Q: What does PBE0-D3(BJ)//ωB97X-D3(BJ) give for the gas-phase dissociative ionization e⁻ + SiCl3(dmae) → SiCl2(dmae) + Cl⁺ + 2 e⁻ (dmae: 2-dimethylaminoethoxo) (remark: not checked against measurements)?
A: The thermochemical threshold energy at 0 K is 17.36 eV.

Task: estimate the CCSD(T)//ωB97X-D3(BJ) result for the electron-impact fragmentation of BH2(OH) gas into the positive ion BH2⁺ and the negative ion OH⁻ (remark: not checked against measurements).
Answer: thermochemical threshold energy at 0 K 12.91 eV

Task: estimate the CCSD(T)//ωB97X-D3(BJ) result for the gas-phase dissociative ionization e⁻ + GeH3(NEtMe) → GeH2(NEtMe) + H⁺ + 2 e⁻ (remark: not checked against measurements).
Answer: thermochemical threshold energy at 0 K 17.00 eV

Task: estimate the CCSD(T)//ωB97X-D3(BJ) result for the gas-phase dissociative electron attachment e⁻ + InMeF → InF + CH3⁻ (remark: not checked against measurements).
Answer: thermochemical threshold energy at 0 K 0.38 eV